Sc3Y2GaN6 (R3) by DFT (PBE) => crystal density 4.435 g/cm3, mean nearest-neighbour (NN) spacing 2.096 Å, lattice parameter a 6.455 Å, cell parameter along the c axis 14.52 Å, average of the 4 shortest interatomic distances from the Y site 2.274 Å
Co3Cu (P4/mmm) by EAM (force field) => cell volume per atom 11.3 Å³/atom
cubic Ag3PO4 by DFT (PBE) => calculated E_gap 0.21 eV
Li2CuBr3 (P-3m1) by PBE+D3(BJ) (remark: without LO-TO splitting) => ω_max(Γ) 384 1/cm
LaPd5 (P6/mmm), +3% biaxial strain in the (0001) plane by SCAN => calculated E_gap 0.00 eV
ordered Cd2MnSe1.5Te1.5 (Pm) by DFT (PBE) => shortest Te nearest-neighbour distance 2.718 Å, first-shell Te bond distance (max.) 2.837 Å
Al2PAs (Cm), on the lattice of Ga2PAs by DFT (PBE) => hole conductivity effective mass (directional harmonic mean) 0.326 m_e
SnO2 (I-42d) by DFT (r2SCAN) => formation energy from the elements -1.40 eV atom⁻¹; vs experiment: SnO2 (tetragonal, P42/mnm): formation enthalpy -580.7 kJ/mol, or -2.006 eV/atom (298 K)